| Compound | Space group | Case | Theory | Remark | Result |
|---|---|---|---|---|---|
| Sc4PAs3 | Cmmm | - | PBEsol | - | density of states within about 0.2 eV of the Fermi level 0.139 states/eV per atom |
| NbAg2Cu | P4/mmm | on the lattice of NbRu2Cu | PBEsol+SOC | doubtful: a missing or small moment may come from starting with too little spin, or none | density of states within about 0.2 eV of the Fermi level 1.724 states/eV per atom |
| SrBaCu2As2 | P-3m1 | - | TM | - | density of states within about 0.2 eV of the Fermi level 0.163 states/eV per atom |
| MnIr2Ga | P4/mmm | - | PBEsol+SOC | - | density of states within about 0.2 eV of the Fermi level 0.464 states/eV per atom; largest spin moment on one atom 3.373 μB; largest orbital moment on one atom, in size 0.094 μB |
| Si4GeSn3 | P2 | uniaxially strained by +1.2% along [001] | AM05 | - | density of states within about 0.2 eV of the Fermi level 0.037 states/eV per atom; energy relative to the unstrained cell 0.859 meV/atom; uniaxial stress, positive in tension 0.916 GPa |
| RuFeO3 | Amm2 | - | PBEsol+SOC | not the ground state | density of states within about 0.2 eV of the Fermi level 0.760 states/eV per atom; largest spin moment on one atom 3.193 μB; largest orbital moment on one atom, in size 0.091 μB |
| PdSbAs | Pmn2_1 | biaxially strained by +1.6% in the (001) plane | LDA | - | density of states within about 0.2 eV of the Fermi level 0.386 states/eV per atom; energy relative to the unstrained cell 6.477 meV/atom; mean in-plane stress, positive in tension 3.151 GPa |
| CuLa2N2 | I4/mmm | - | WC | - | density of states within about 0.2 eV of the Fermi level 0.351 states/eV per atom |
| ZrHfGe2Sb2 | P4mm | on the lattice of ZrNbGe2Sb2 | HISS | - | density of states within about 0.2 eV of the Fermi level 0.257 states/eV per atom |
| Ir5Al4Ge | P4/mmm | +1% uniaxial strain along [110] | v2-sregTM | doubtful | density of states within about 0.2 eV of the Fermi level 0.333 states/eV per atom |
| TiRh7 | Fm-3m | biaxially strained by +3% in the (001) plane | HSEsol | - | density of states within about 0.2 eV of the Fermi level 0.824 states/eV per atom; energy relative to the unstrained cell 32.39 meV/atom; mean in-plane stress, positive in tension 12.20 GPa |
| YPt4Ag | F-43m | - | SCAN | - | density of states within about 0.2 eV of the Fermi level 0.715 states/eV per atom |
| CuSnPTe | R3m | using the CuSnAsTe cell parameters | r2SCAN | - | density of states within about 0.2 eV of the Fermi level 0.242 states/eV per atom; mean Fermi velocity 3.846 10⁵ m/s |
| Mg4Au2In | R-3m | - | r2SCAN+SOC | - | density of states within about 0.2 eV of the Fermi level 0.321 states/eV per atom |
| D022 NbAl3 | I4/mmm | -2.4% biaxial strain in the (110) plane, other dimensions held | r2SCAN+D3(BJ) | - | density of states within about 0.2 eV of the Fermi level 0.136 states/eV per atom; energy relative to the unstrained cell 22.51 meV/atom; mean in-plane stress, positive in tension -10.24 GPa |
| Ti3Pd5 | P4/mmm | - | HSE06 | - | density of states within about 0.2 eV of the Fermi level 0.413 states/eV per atom |